Compound; Space group; System; Functional; Remark; Result
Ti2ZnAl (110); No. 123; 3.9 Å film; PBEsol+DMFT; -; "largest lasting moment of a d shell in the paramagnet 0.720 μB; largest instantaneous moment of a d shell 1.809 μB; mass enhancement of the quasiparticles 1.879"
Ta2W5Mo; Pbam; neutral W vacancy (site 2 of 3), 32-atom cell, from the pure elements; TM; doubtful: it includes the strain energy of another functional's geometry; formation energy 5.22 eV
La2Pd4ZnAl3; No. 21; -; r2SCAN+SOC; -; density of states within about 0.4 eV of the Fermi level 0.640 states/eV per atom
LiEuPSe4; Ama2; -; r²SCAN; -; "density of states within about 0.4 eV of the Fermi level 1.196 states/eV per atom; spin polarisation near the Fermi level 98.03 %; largest spin moment on one atom 6.893 μB"
La7Ni16; Fmm2; Pd substituting for Ni (6-fold site), 1 in 32; r2SCAN+rVV10; -; density of states within about 0.4 eV of the Fermi level 0.610 states/eV per atom
ZrMo3Hf2Ta2C4N4; C2/m; -; r²SCAN; doubtful: the cell and its end members may not have kept one structure; energy of mixing from Zr2HfTaC2N2 and Mo2HfTaC2N2 in the C2/m structure -6.583 meV/atom
BiNbO4 (101); No. 88; 9.6 Å film; HSE; -; surface energy 0.37 J/m²
Sc2Ir3Rh3B4; No. 10; Pd_Rh center (site 1 of 3), 1 in 6; GGA-PBEsol; -; substitution energy 0.48 eV
Na3InCl6; No. 146; Pb_Na center (site 3 of 3), 1 in 9; r²SCAN; -; "net spin moment of the cell 1 μB; largest spin moment on one atom 0.415 μB"
MgAg2Ga5; No. 55; -; GGA-PBEsol; -; "lattice constant a 5.483 Å; lattice constant b 13.11 Å; lattice constant c 3.884 Å"
Cs3BAs2 (110); No. 15; 6.7 Å film; HSE; -; "mean distance to the nearest neighbour 2.669 Å; distance between the film's outermost nuclei 4.869 Å; shortest distance between two atoms 1.863 Å"
scheelite-type BaMoO4; No. 88; Co_Mo center, 1 in 4; HSE; -; "lattice constant a 5.570 Å; lattice constant c 12.89 Å; mean distance from the doped site to its 4 nearest neighbours 1.659 Å; change in volume per atom -1.162 %"
body-centered cubic Ag; -; -; MN12-L; doubtful; extinction coefficient at 589 nm 2.912
Y4AlSe2 (110); No. 63; 7.6 Å film; GGA-PBEsol; -; surface energy 1.14 J/m²
PdS (11-20); No. 194; 10.8 Å film; GGA-PBEsol; -; "mean distance to the nearest neighbour 2.436 Å; distance between the film's outermost nuclei 8.956 Å; shortest distance between two atoms 2.381 Å"
CoNi2Cu3Al6; No. 65; Au_Ni center, 1 in 4; r²SCAN; doubtful; "net spin moment of the cell 1.562 μB; largest spin moment on one atom 0.943 μB"
SrAl; R-3m; (11-20) surface, 6.7 Å film; HSE; -; work function 3.11 eV
U2PtC2; No. 139; -; GGA-PBEsol; -; "lattice constant a 3.481 Å; lattice constant c 12.38 Å"
Ti6CoS2 (10-10); No. 189; 17.3 Å film; vdW-DF-cx; doubtful: it includes the strain energy of another functional's geometry; surface energy 1.89 J/m²
VMo (110); No. 227; 12.9 Å film; HSE; -; density of states within about 0.2 eV of the Fermi level 0.729 states/eV per atom
PbVAsO6 (11-20); No. 149; 5.0 Å film; r2SCAN+rVV10; -; electron affinity 5.25 eV
AgAlSiTe2Se2; No. 5; -; MACE-MPA-0 (machine-learned potential); -; volume 28.7 Å³ per atom
Rb2NaMnF6; No. 139; -; GGA-PBEsol; -; largest spin moment on one atom 3.328 μB
PdAu4Ag3; I4/mmm; (100) surface, 8.1 Å film; r2SCAN+SOC; -; work function 4.74 eV